compound	space group	system	method	result
Zn2CdO3 (110) surface	I4/mmm	4.5 Å film	r2SCAN meta-GGA	specific surface energy 0.66 J/m2
Cu4Ni2Sc (101) surface	I4/mmm	7.4 Å film	GGA-PBEsol	calculated electronic band gap 0.00 eV
SiGe (010) surface	P2_1/m	3.9 Å film, hydrogen-capped	r2SCAN meta-GGA	ionization energy 5.14 eV
VMg2O4	Fd-3m	Mn-for-Mg substitution (Mn_Mg), 1 in 8	r2SCAN meta-GGA	spin polarisation near the Fermi level 99.97 %; total magnetic moment per cell 9 μB; highest spin magnetic moment among all atomic sites 4.049 μB
Ir2V (001) surface	I4_1/amd	17.3 Å film	GGA-PBEsol	density of states within about 0.2 eV of the Fermi energy 1.040 states/eV per atom; spin polarisation near the Fermi level 7.28 %; highest spin magnetic moment among all atomic sites 0.176 μB
Ga4ZrSc	Imm2	-	rev-vdW-DF2	density of states within about 0.2 eV of the Fermi energy 0.419 states/eV per atom
HgCdMgTe3 (010) surface	Cm	6.9 Å film	GGA-PBEsol	E_vac − E_CBM 3.74 eV
AuPt9Nb2	P4/mmm	-	r2SCAN+SOC	density of states within about 0.4 eV of the Fermi energy 0.467 states/eV per atom